The reaction Et* → CH2=CH2* + H* (ligand's decomposition on a metal; following C2H6 → Et* + H) on clean (111) surface of Al (periodic surface cell, 1.10 nm²) was studied in RPBE//r2SCAN+rVV10 (remark: not checked against measurements), where its reaction energy ΔE equals 1.13 eV and its ΔE to the best-site product found equals 1.21 eV.
Within B3LYP-D4/C-PCM, the third intermediate in the aqueous cleavage of the Zr-O bond of Zr(OH)3-OZr(OH)3 (a cluster model of ZrO2) by H2SO4 (3 further explicit waters, etchant at 1 mol/L, its parts already together, a path on which the metal first binds the new group; at this point: with the bond whole and a new group other than water on the metal) is found to have a Zr-O bond distance (bond to the leaving group) of 2.517 angstrom.
Within r²SCAN, a Pb-for-Al substitution in Al<sub>8</sub>SbAs<sub>7</sub> [F-43m, #216] (ordered alloy, 16e site, 4 As neighbours at a mean 2.48 Å) is found to have a N<sub>unpaired</sub> (q = +1) of 0.0, a N<sub>unpaired</sub> (q = 0) of 1, a N<sub>unpaired</sub> (q = -1) of 0.0 and a Pb site-projected magnetic moment inside the PAW augmentation sphere, defect charge 0 of 0.10 Bohr magnetons.
Within r²SCAN, In interstitial near the amorphous Al<sub>2</sub>O<sub>3</sub>/amorphous InGa<sub>3</sub>Zn<sub>2</sub>O<sub>8</sub> interface (1.7 Å inward from interface 1 in amorphous InGa<sub>3</sub>Zn<sub>2</sub>O<sub>8</sub>, bonded to 5 O at q = +3 and to 3 O + 1 Zn at q = +1) (remark: one site in one model; includes a wider rearrangement of the stack; not converged with the cell's size; the same calculation in HSE06 missed its lab check) is found to have an effective electron correlation energy, U_eff, of the defect in charge state +2 of -1.26 eV.
Within DD-PBE0 on HSE06 geometries, the complex formed by a Ga-for-Al substitution and a vacancy on the Al sublattice in wurtzite aluminium nitride (charge -1, spin 1, about C1 symmetry, nucleus: Al with 4 N at 1.86 to 1.89 Å, 3.8 Å from the atom with the most spin, mean of 2 alike) is found to have an e²qQ/h of ²⁷Al of 3.01 MHz and a spin density integrated over the atom's Voronoi cell of 0.001 electrons.
The complex formed by a Fe-for-Ga substitution and a Si-for-Ga substitution in monoclinic gallia (charge +1, spin 5/2, on the Ga site with 4 O at a mean 1.84 Å and the Ga site with 6 O at a mean 2.00 Å, about Cs symmetry, nucleus: Si with 4 O at 1.65 Å, part of the defect, 3.29 Å from the atom with the most spin) was studied in HSE, where its spin density integrated over the atom's Voronoi cell equals 0.004 electrons, its atomic p spin population ρ<sub>p</sub> (PAW sphere) equals 0.001 electrons and its d-projected spin magnetization within the atom's PAW sphere equals 0.001 electrons.
Within r2SCAN+rVV10, the band of the O-H stretch of OH bonded to Si (one mode per cell) at the reacting site after the step O-SiMe3* + AlCl3 → O-AlCl2* + SiMe3Cl (earlier: SiMe3(NMe2) binds at O-H and loses NMe2 as HNMe2) on alpha-cristobalite SiO<sub>2</sub> (101) surface carrying 4.9 × 10¹⁴ single silanols/cm² (supercell cross-section 1.6 nm²) (remark: the product may have lower forms) is found to have an average length of the stretching bonds of 0.963 angstrom and a k<sub>∥</sub> (Cartesian, interatomic, along the bond) of 49.4 eV/Å².
An ordered alloy with In on 1 of 16 Ge sites in Ge [Fd-3m] (neutral Ge15In cell of symmetry F-43m, in tension along [111], other stresses relaxed) was studied in r²SCAN, where its ε<sub>trans</sub> (⊥ load, ⊥ [1-10]) at ε<sub>axial</sub> = +15% equals -2.0 %, its ε<sub>trans</sub> (⊥ load, ⊥ [1-10]) at ε<sub>axial</sub> = +17.5% equals -2.2 % and its ε<sub>trans</sub> (⊥ load, ⊥ [1-10]) at ε<sub>axial</sub> = +20% equals -2.6 %.